PBE0-D3(BJ) on r²SCAN+rVV10 geometries predicts that the reaction Si-N + HBr → Si-Br + H-N of one molecule with one Si-N bond in hydrogenated amorphous silicon nitride (a-SiN:H, 20 at.% H, Si44N62H26 supercell) (for one 1.74 Å bond chosen for a low-energy transition state, attacked Si bonded to 4 N, leaving N bonded to 1 H and 2 Si at 115° and 124° to that bond) (remark: the glass is a bond-switching model) has a calculated Eg(Γ) before the molecule arrives of 6.19 eV.
PBE0-D3(BJ) on r²SCAN+rVV10 geometries predicts that the reaction Si-Si + H2 → Si-H + H-Si of one molecule with one Si-Si bond in hydrogenated amorphous silicon, with 10% H (modelled as H12Si108) (at one 2.44 Å bond picked as typical, with the attacked Si bonded to 4 Si, and the leaving Si to 4 Si at angles of 99°, 107° and 132° to the bond) (remark: a learned potential made the glass) has a calculated Eg(Γ) before the molecule arrives of 2.23 eV, a calculated zone-center band gap of the supercell with the intact molecule next to the reaction site of 2.22 eV and a calculated Eg(Γ) of the product cell of 2.20 eV.
r²SCAN+rVV10 predicts that the reaction Si-O + HF → Si-F + H-O of one molecule with one Si-O bond in borophosphosilicate glass with three B and two P to 14 Si (modelled as Si28B6P4O75) (at one 1.61 Å bond picked as typical, with the attacked Si bonded to 4 O, and the leaving O to 2 Si at an angle of 150° to the bond) (remark: the glass is a bond-switching model) has a calculated Eg(Γ) before the molecule arrives of 5.61 eV, a calculated zone-center band gap of the supercell with the intact molecule next to the reaction site of 5.68 eV, a calculated Γ-point band gap of the cell at the transition state of 5.66 eV and a calculated Eg(Γ) of the product cell of 5.62 eV.
PBE0-D3(BJ) on r²SCAN+rVV10 geometries predicts that the reaction Si-O + HF → Si-F + H-O of one molecule with one Si-O bond in organosilicate glass (SiCOH) with one methyl group to three Si (modelled as Si30C10O55H30) (at one 1.64 Å bond picked for a low transition state, with the attacked Si bonded to 3 O and 1 C, and the leaving O to 2 Si at an angle of 124° to the bond) (remark: the glass is a bond-switching model) has a calculated Eg(Γ) before the molecule arrives of 8.00 eV, a calculated zone-center band gap of the supercell with the intact molecule next to the reaction site of 8.05 eV, a calculated Γ-point band gap of the cell at the transition state of 7.99 eV and a calculated Eg(Γ) of the product cell of 8.14 eV.
r²SCAN+rVV10 gives the reaction Al-O + HF → Al-F + H-O of one molecule with one Al-O bond in non-crystalline Al2SiO5 (one representative bond, d(Al–O) = 1.75 Å, forming ∠Al–O–Al = 93° and 146°, attacked Al bound to 4 O, leaving O to 3 Al) (remark: a learned potential made the glass) a calculated Eg(Γ) before the molecule arrives of 4.53 eV, a calculated zone-center band gap of the supercell with the intact molecule next to the reaction site of 4.60 eV and a calculated Eg(Γ) of the product cell of 4.61 eV.
PBE0-D3(BJ) on r²SCAN+rVV10 geometries gives the reaction Si-CH3 + HF → Si-F + CH4 of one molecule with one Si-CH3 bond in Si27C18O45H54 model of organosilicate glass (SiCOH) with a methyl-to-silicon ratio of 2:3 (for one representative 1.83 Å Si–C bond, attacked Si coordinated by 3 O and 1 C, leaving C by 3 H and 1 Si, at 108°, 111° and 113° to the breaking bond) (remark: the glass is a bond-switching model) a calculated Eg(Γ) before the molecule arrives of 7.97 eV, a calculated zone-center band gap of the supercell with the intact molecule next to the reaction site of 8.03 eV, a calculated Γ-point band gap of the cell at the transition state of 7.91 eV and a calculated Eg(Γ) of the product cell of 7.95 eV.
PBE0-D3(BJ) on r²SCAN+rVV10 geometries predicts that the reaction Si-O + H2O → Si-OH + H-O of one molecule with one Si-O bond in non-crystalline Hf2Si2O5N2 (at one 1.64 Å bond selected for its low-energy transition state, attacked Si coordinated to 3 O and 1 N, leaving O to 1 Si and 2 Hf at 90° and 138° to that bond) (remark: a learned potential made the glass; the attacked bond doesn't fully break) has a calculated Γ-point band gap of the cell at the transition state of 4.99 eV and a calculated Eg(Γ) of the product cell of 5.01 eV.
PBE0-D3(BJ) on r²SCAN+rVV10 geometries gives the reaction Si-N + HBr → Si-Br + H-N of one molecule with one Si-N bond in non-crystalline Si2N2O (for one 1.73 Å bond between the attacked Si (bound to 1 O, 3 N) and the leaving N (bound to 3 Si, at 93° and 156° to the bond), selected for a low-energy transition state) (remark: a learned potential made the glass; the attacked bond doesn't fully break) a calculated Eg(Γ) of the product cell of 5.06 eV.
PBE0-D3(BJ) on r²SCAN+rVV10 geometries gives the reaction Si-O + H2O → Si-OH + H-O of one molecule with one Si-O bond in amorphous La2Si2O7 (at one 1.62 Å bond picked for a low product, with the attacked Si bonded to 4 O, and the leaving O to 1 Si and 2 La at angles of 100° and 145° to the bond) (remark: a learned potential made the glass; a higher saddle may lie on the way) a calculated Γ-point band gap of the cell at the transition state of 6.72 eV.
PBE0-D3(BJ) on r²SCAN+rVV10 geometries predicts that the reaction Si-N + HCl → Si-Cl + H-N of one molecule with one Si-N bond in amorphous SiOCN (hydrogen content 11 at.%, cell composition Si40O40N18C10H14) (one typical site, r(Si–N) = 1.72 Å, CN of attacked Si = 2 O + 2 N, CN of leaving N = 3 Si, θ(Si–N–Si) = 122°, 127° from the reacting bond) (remark: the glass is a bond-switching model; the attacked bond doesn't fully break) has a calculated Γ-point band gap of the cell at the transition state of 5.43 eV and a calculated Eg(Γ) of the product cell of 5.50 eV.
PBE0-D3(BJ) on r²SCAN+rVV10 geometries gives the reaction Si-C + HBr → Si-Br + H-C of one molecule with one Si-C bond in a-SiCN:H with 39 at.% H (modeled as Si36N22C28H54) (at one 1.87 Å bond picked for a low product, with the attacked Si bonded to 1 H, 1 N and 2 C, and the leaving C to 4 Si at angles of 104°, 108° and 129° to the bond) (remark: the glass is a bond-switching model) a calculated Eg(Γ) before the molecule arrives of 5.49 eV, a calculated zone-center band gap of the supercell with the intact molecule next to the reaction site of 5.49 eV and a calculated Eg(Γ) of the product cell of 5.56 eV.
PBE0-D3(BJ) on r²SCAN+rVV10 geometries predicts that the reaction Ti-O + H2 → Ti-H + H-O of one molecule with one Ti-O bond in non-crystalline TiO2 (one representative bond, d(Ti–O) = 1.92 Å, forming ∠Ti–O–Ti = 102° and 160°, attacked Ti bound to 6 O, leaving O to 3 Ti) (remark: a learned potential made the glass) has a calculated Eg(Γ) before the molecule arrives of 4.96 eV and a calculated zone-center band gap of the supercell with the intact molecule next to the reaction site of 4.92 eV.
PBE0-D3(BJ) on r²SCAN+rVV10 geometries gives the reaction Si-O + HCl → Si-Cl + H-O of one molecule with one Si-O bond in amorphous SiO2 containing one OH for every six silicon atoms (simulated as Si36O75H6) (one site chosen for a low-lying TS, d(Si–O) = 1.64 Å, ∠Si–O–Si = 125°, 4 O on the attacked Si, 2 Si on the leaving O) (remark: the glass is a bond-switching model) a calculated Eg(Γ) before the molecule arrives of 8.32 eV, a calculated zone-center band gap of the supercell with the intact molecule next to the reaction site of 8.15 eV and a calculated Eg(Γ) of the product cell of 8.05 eV.
PBE0-D3(BJ) on r²SCAN+rVV10 geometries predicts that the reaction Si-Si + HCl → Si-Cl + H-Si of one molecule with one Si-Si bond in hydrogenated amorphous silicon-carbon alloy (a-SiC:H) with 42 at.% H (model composition Si40C44H60) (one bond selected for low TS energy, r = 2.28 Å, CN(attacked Si) = 2 C + 2 Si, CN(leaving Si) = 3 C + 1 Si, angles to the bond at the leaving atom 103°, 112° and 117°) (remark: the glass is a bond-switching model) has a calculated Eg(Γ) before the molecule arrives of 4.35 eV, a calculated zone-center band gap of the supercell with the intact molecule next to the reaction site of 4.30 eV, a calculated Γ-point band gap of the cell at the transition state of 4.39 eV and a calculated Eg(Γ) of the product cell of 4.41 eV.
PBE0-D3(BJ) on r²SCAN+rVV10 geometries predicts that the reaction Ta-O + H2 → Ta-H + H-O of one molecule with one Ta-O bond in non-crystalline Ta2O5 (one site chosen for a low-lying TS, d(Ta–O) = 1.92 Å, ∠Ta–O–Ta = 132°, 5 O on the attacked Ta, 2 Ta on the leaving O) (remark: a learned potential made the glass; reducing the cations instead may be far more favourable; the attacked bond doesn't fully break) has a calculated Γ-point band gap of the cell at the transition state of 4.82 eV and a calculated Eg(Γ) of the product cell of 4.25 eV.
PBE0-D3(BJ) on r²SCAN+rVV10 geometries gives the reaction Si-O + HF → Si-F + H-O of one molecule with one Si-O bond in phosphosilicate glass with one P to eight Si (modelled as Si32P4O74) (at one 1.6 Å bond picked as typical, with the attacked Si bonded to 4 O, and the leaving O to 2 Si at an angle of 156° to the bond) (remark: the glass is a bond-switching model) a calculated Eg(Γ) before the molecule arrives of 7.79 eV, a calculated zone-center band gap of the supercell with the intact molecule next to the reaction site of 7.82 eV, a calculated Γ-point band gap of the cell at the transition state of 7.75 eV and a calculated Eg(Γ) of the product cell of 7.73 eV.